* CaB₂C₂ [I4/mcm]: PBEsol (remark: without LO-TO splitting) ω_max(Γ) 1305 cm⁻¹
* BaSbO₃ [C2/m]: MACE-MPA-0 (machine-learned potential) softest optical mode frequency at q = 0 (negative if unstable) 21.99 cm⁻¹
* Li₄CaAs₂ [R3̄m]: GAM theoretical E_gap 0.42 eV
* ordered TiS₁.₂₅Te₀.₇₅ [P3m1], fixed Sn₄S₅Te₃ cell: LDA density of states within about 0.4 eV of the Fermi energy 0.759 states/eV per atom
* BiGaSO₆ [P312]: r2SCAN (remark: without LO-TO splitting) ω_max(Γ) 755 cm⁻¹
* SrIrGe₂ [R3̄m]: OFR2 density of states within about 0.2 eV of the Fermi energy 0.572 states/eV per atom, average band velocity magnitude at E_F 4.214 10⁵ m/s
* SrPt₂ZnCd [I4̄m2]: HSE06 theoretical E_gap 0.00 eV
* Cu2TeBr6 [R-3], -2.4% uniaxial strain along [1-100]: rev-vdW-DF2 E_strain 1.783 meV/atom, uniaxial stress (+ tensile, − compressive) -0.824 GPa
* Cd₃Se₂S [Cmc2₁]: PET-OMat-S+D3(BJ) (machine-learned potential) volume per atom 27.5 Å3/atom
* Ba4SbBiO [I4mm]: HSE06 (remark: doubtful: it includes the strain energy of another functional's geometry) E_f -1.65 eV/atom
* epsilon-InSe [P-6m2], +1.12% shear strain between [1-100] and [0001]: rVV10 E_strain 0.116 meV/atom, shearing stress (τ) 0.108 GPa
* ordered In₀.₈Ga₀.₂P₀.₈As₀.₂ [I4̄m2], at 1 GPa: HSE06 (remark: without LO-TO splitting) ω_max(Γ) 352 cm⁻¹